Computed values

formula  symmetry  case  method  remark  result
NbRh5ScZr5  P1  long dopant–dopant distance  DFT-PBEsol  -  density of states within about 0.4 eV of the Fermi level 0.716 states/eV per atom; interaction energy of the pair (negative for attraction) -0.113 eV
BaCrNbO6Sr  F-43m  -  r2SCAN-L  not the ground state  formation energy -2.98 eV per atom
Li2Na3O5Sb  Cm  -  MACE-MPA-0 (machine-learned potential)  -  transverse speed of sound in a polycrystal 3.355 km/s; elastic Debye temperature 476.9 K
BiO8SbY2  Cmmm  (010) surface plane, 7.2 Å thick  SevenNet-0 (machine-learned potential)  -  surface energy 0.48 J/m²